Computed values

HSE06 hybrid DFT run on wurtzite AlN [P63mc], Ti substituting for Al adjacent to Mg substituting for Al, charge -1, spin 1/2, about Cs symmetry, nucleus: Al with 4 N at 1.85 to 1.90 Å, 3.18 Å from the atom with the most spin, mean of 2 alike (remark: the isotropic part lacks core polarization) finished: ²⁷Al isotropic hyperfine coupling constant = 11.4 MHz, ²⁷Al anisotropic hyperfine constant b (A∥ = a + 2b) = 0.96 MHz